crystal, space group, theory, remark, result
Ag₂CdSnTe₃S, Cm, r2SCAN + spin-orbit coupling, "The undoped crystal's own electrons and holes change the coefficient by 10 μV/K or more up to 10¹⁸ per cm³ at 300 K, up to 10¹⁹ at 600 K and up to 10²⁰ at 900 K, and the second set's often at heavier doping and lower temperature too. Those values, of which some even have their sign reversed, hang on the gap, and on giving electrons and holes the same relaxation time. r2SCAN usually makes a gap too narrow. HSE06 gives these bands a gap of 0.57 eV", undoped electrical conductivity over relaxation time at 300 K 0.026 ×10¹⁸ per Ω m s; undoped electrical conductivity over relaxation time at 600 K 0.39 ×10¹⁸ per Ω m s; undoped electrical conductivity over relaxation time at 900 K 1.3 ×10¹⁸ per Ω m s
AuSbO₃, C2/m, r2SCAN + spin-orbit coupling, "The undoped crystal's own electrons and holes change the coefficient by 10 μV/K or more up to 10²⁰ per cm³ at 300 K, up to 10²⁰ at 600 K and up to 10²¹ at 900 K, and the second set's often at heavier doping and lower temperature too. Those values, of which some even have their sign reversed, hang on the overlap, and on giving electrons and holes the same relaxation time. r2SCAN can close a real gap. HSE06 gives these bands a gap of 0.44 eV", smallest principal value of intrinsic σ/τ at 300 K 2.2 ×10¹⁸ per Ω m s; smallest principal value of intrinsic σ/τ at 600 K 5.2 ×10¹⁸ per Ω m s; smallest principal value of intrinsic σ/τ at 900 K 8.3 ×10¹⁸ per Ω m s
TaNiTe₅, Cmcm, HSE06 + spin-orbit coupling, -, intrinsic c-axis conductivity per unit relaxation time (σ_c/τ) at T = 300 K 130 ×10¹⁸ per Ω m s; intrinsic c-axis conductivity per unit relaxation time (σ_c/τ) at T = 600 K 130 ×10¹⁸ per Ω m s; intrinsic c-axis conductivity per unit relaxation time (σ_c/τ) at T = 900 K 140 ×10¹⁸ per Ω m s
AgBiIn₄S₈, R3m, r2SCAN + spin-orbit coupling, "The undoped crystal's own electrons and holes change the coefficient by 10 μV/K or more up to 10¹⁸ per cm³ at 300 K, up to 10¹⁹ at 600 K and up to 10²⁰ at 900 K, and the second set's often at heavier doping and lower temperature too. Those values, of which some even have their sign reversed, hang on the gap, and on giving electrons and holes the same relaxation time. r2SCAN usually makes a gap too narrow. HSE06 gives these bands a gap of 0.66 eV", undoped electrical conductivity over relaxation time at 300 K 0.0069 ×10¹⁸ per Ω m s; undoped electrical conductivity over relaxation time at 600 K 0.39 ×10¹⁸ per Ω m s; undoped electrical conductivity over relaxation time at 900 K 1.7 ×10¹⁸ per Ω m s